Simulation summary

Calculations on an O atom (neighbours Ga at 1.83 Å (which has 4 O), Ga at 1.87 Å (4 O), In at 2.32 Å (6 O)) in amorphous In-Ga-Zn-O (In:Ga:Zn = 2:2:1) (undefected host, quenched structure no. 1) with DFT (r2SCAN) (remark: not checked against measurements; a learned potential made the glass) yield an initial-state chemical shift of the O 1s binding energy from its mean in the defect-free film of -0.14 eV.

Calculations on ClF3 adsorbed on silicon (100)-(2×1) with one NH2 and one H on every dimer, the NH2 groups lined up on the same side of the row (associative (non-dissociative) adsorption at 0.85 nm⁻²) with r²SCAN+rVV10 (remark: not checked against measurements; at best metastable, as a reacted form is lower in r2SCAN+rVV10) yield an E_ads (negative for stable adsorption) of -1.21 eV.

With binary-encounter-Bethe (BEB) theory on Hartree-Fock orbitals with an ωB97M-V threshold, we obtain for gaseous SeI2 (name: selenium diiodide) (remark: not checked against measurements) a Maxwellian electron-impact ionization rate coefficient at Te = 2 eV of 8.6e-16 m³/s, a Maxwellian electron-impact ionization rate coefficient at Te = 3 eV of 5.8e-15 m³/s, a Maxwellian electron-impact ionization rate coefficient at Te = 5 eV of 3.1e-14 m³/s and a Maxwellian electron-impact ionization rate coefficient at Te = 10 eV of 1.3e-13 m³/s.

Calculations on an O vacancy (charge +1; the missing O was bonded to 4 In; nearest metals In at 2.2 Å, In at 2.2 Å, In at 2.3 Å, In at 2.3 Å and In at 3.4 Å) in amorphous In-Ga-Zn oxide (In:Ga:Zn = 10:1:1) with LAK on r²SCAN geometries (remark: not checked against measurements; a learned potential made the glass; it may ionize in a larger cell; this form is never the stable one in HSE06) yield an In, Ga and H hyperfine-induced ESR width (SD of the full spectrum about its centre) of 159.2 mT, an rms EPR linewidth ΔB_rms (whole pattern, In, Ga and H hyperfine structure, top-contributing nucleus left out) of 48.6 mT and a spin PR (fraction of the ~180-atom supercell) of 0.095.

With r²SCAN+SOC + Boltzmann transport with a constant relaxation time, we obtain for La7Ni16 (I-42m) (relaxed using the r2SCAN functional) (remark: the same calculation in r2SCAN missed its lab check on Hall coefficients for a constant mean free path) an ordinary low-field Hall coefficient RH for B ∥ a at 295 K (negative for electrons) of 8.68 ×10⁻¹⁰ m³/C, an ordinary Hall resistivity per unit field ρH/B at 295 K for weak B along c (negative for electron-like conduction) of 3.49 ×10⁻¹⁰ m³/C and a directional mean of the ordinary Hall coefficient for ωcτ ≪ 1 at 295 K (RH < 0 for electrons) of 6.95 ×10⁻¹⁰ m³/C.

With r²SCAN on PBEsol geometries, we obtain for anti-site disordering in AlPt (P213) (LRO parameter 0.75, ordered = 1, random = 0) an approximate percentage of the projected density of states at EF on Al atoms of 12 % and an approximate percentage of the projected density of states at EF on Pt atoms of 88 %.

Calculations on a tin substitutional on arsenic (Sn_{As}) in AlAs (aluminium arsenide) with r²SCAN with HSE06 band edges (remark: this method missed its lab check on levels) yield a zero-phonon line (ZPL) for electron capture at q = 0 of 1.18 eV, a Franck-Condon shift dFC for capture of an electron by a center of charge 0 of 0.30 eV, an average phonon energy for electron capture in charge state 0 of 39 meV, a Huang–Rhys factor (lower bound) for electron capture in the 0 charge state of 7.8, a classical ΔEb for nonradiative electron capture at charge 0 of 0.64 eV and a free-to-bound emission linewidth at room temperature (electron capture in charge state 0) of 0.32 eV.

Calculations on SnCl4 adsorbed on a-Al2O3 with an OH site density of 7.2 sites/nm² (cell footprint 1.11 nm²) with r²SCAN+rVV10 (remark: one patch of a glass that a learned potential made; the slab has a lower form) yield a shortest distance from the molecule's Sn to the surface's O of 2.19 Å, a shortest distance from the molecule's Cl to the surface's H of 2.57 Å, a max. Δd/d0 of the molecule's Sn-Cl bonds on adsorption of 4 % and a net Bader charge of the adsorbed molecule of -0.15 e.